Simulation summary

PBEsol + Boltzmann transport gives LuSi [Cmcm, #63] (remark: the same calculation in r2SCAN missed its lab check) a phonon-limited electrical resistivity along a at 373 K of 63.6 μΩ-cm, a ρph along the b axis at 373 K of 38.7 μΩ-cm, an electron-phonon resistivity at 373 K along [001] of 11.9 μΩ-cm and a direction-averaged phonon-limited resistivity at 373 K of 23.9 μΩ-cm.
r2SCAN + Boltzmann transport predicts that D022 TaNi3 [I4/mmm, #139] (remark: this method missed its lab check) has a phonon-limited electrical resistivity along a at 373 K of 11.3 μΩ-cm, an electron-phonon resistivity at 373 K along [001] of 14.9 μΩ-cm and a direction-averaged phonon-limited resistivity at 373 K of 12.3 μΩ-cm.
RPBE + Boltzmann transport gives SrNi2Ge [P63/mmc, #194] (remark: the same calculation in r2SCAN missed its lab check) a phonon-limited electrical resistivity along a at 373 K of 11.0 μΩ-cm, an electron-phonon resistivity at 373 K along [001] of 140 μΩ-cm and a direction-averaged phonon-limited resistivity at 373 K of 15.9 μΩ-cm.
RPBE + Boltzmann transport predicts that V2B3 [Cmcm] (remark: the same calculation in r2SCAN missed its lab check) has a phonon-limited electrical resistivity along a at 373 K of 18.9 μΩ-cm, a ρph along the b axis at 373 K of 23.9 μΩ-cm, an electron-phonon resistivity at 373 K along [001] of 14.9 μΩ-cm and a direction-averaged phonon-limited resistivity at 373 K of 18.5 μΩ-cm.
r2SCAN + Boltzmann transport predicts that LaNi2Si [R-3m, #166] (remark: this method missed its lab check) has a phonon-limited electrical resistivity along a at 373 K of 15.9 μΩ-cm, an electron-phonon resistivity at 373 K along [001] of 61.1 μΩ-cm and a direction-averaged phonon-limited resistivity at 373 K of 21.1 μΩ-cm.
r2SCAN + Boltzmann transport predicts that CaPd2P2 [I4/mmm] (remark: this method missed its lab check) has a phonon-limited electrical resistivity along a at 373 K of 40.0 μΩ-cm, an electron-phonon resistivity at 373 K along [001] of 15.1 μΩ-cm and a direction-averaged phonon-limited resistivity at 373 K of 25.8 μΩ-cm.
PBEsol + Boltzmann transport gives NiAs-type PtBi (remark: the same calculation in r2SCAN missed its lab check) a phonon-limited electrical resistivity along a at 373 K of 12.2 μΩ-cm, an electron-phonon resistivity at 373 K along [001] of 18.2 μΩ-cm and a direction-averaged phonon-limited resistivity at 373 K of 13.7 μΩ-cm.
r2SCAN + Boltzmann transport gives AuAl [P21/m] (remark: this method missed its lab check) an intrinsic (phonon) resistivity ρxx along a at 373 K of 23.2 μΩ-cm, a ρyy at 373 K (phonon-limited, along b) of 18.8 μΩ-cm, a phonon-limited resistivity at 373 K, zz component of 10.3 μΩ-cm, an electron–phonon-limited resistivity ρxz(373 K) of 1.03 μΩ-cm and a direction-averaged phonon-limited resistivity at 373 K of 15.5 μΩ-cm.
r2SCAN + Boltzmann transport predicts that C14 ScRu2 (remark: this method missed its lab check; the mean free path is too short for Boltzmann transport to be reliable) has a phonon-limited electrical resistivity along a at 373 K of 95.1 μΩ-cm, an electron-phonon resistivity at 373 K along [001] of 57.7 μΩ-cm and a direction-averaged phonon-limited resistivity at 373 K of 78.2 μΩ-cm.
r2SCAN with spin–orbit coupling + Boltzmann transport gives CrB-type ZrAl [Cmcm] (remark: the same calculation in r2SCAN missed its lab check) a phonon-limited electrical resistivity along a at 373 K of 23.0 μΩ-cm, a ρph along the b axis at 373 K of 59.6 μΩ-cm, an electron-phonon resistivity at 373 K along [001] of 51.3 μΩ-cm and a direction-averaged phonon-limited resistivity at 373 K of 37.6 μΩ-cm.
PBEsol + Boltzmann transport predicts that hcp Ru [P63/mmc] has a phonon-limited electrical resistivity along a at 373 K of 8.51 μΩ-cm, an electron-phonon resistivity at 373 K along [001] of 6.55 μΩ-cm and a direction-averaged phonon-limited resistivity at 373 K of 7.74 μΩ-cm.
r2SCAN + Boltzmann transport gives Pt2CuIn [P4/mmm, #123] (remark: this method missed its lab check) a phonon-limited electrical resistivity along a at 373 K of 11.3 μΩ-cm, an electron-phonon resistivity at 373 K along [001] of 6.66 μΩ-cm and a direction-averaged phonon-limited resistivity at 373 K of 9.15 μΩ-cm.